Calculated properties

| Compound | Space group | Functional | Remark | Excess enthalpy over a mechanical mixture of P-3m1 Rb2NaIrBr6 and P-3m1 K2NaIrBr6 [meV atom⁻¹] |
|---|---|---|---|---|
| KRb3Na2Ir2Br12 | Cm | GGA-PBEsol | - | 0.047 |
| KRbNaIrBr6 | Cm | r2SCAN meta-GGA | doubtful: it includes the strain energy of another functional's geometry | 0.306 |